First-principles data

HSE06+TS run on ZrCl4 (zirconium chloride) in P2/c, #13, scheme: MBD-FI, parts: chains finished: interchain binding energy (HSE06+TS) = 141 meV/Å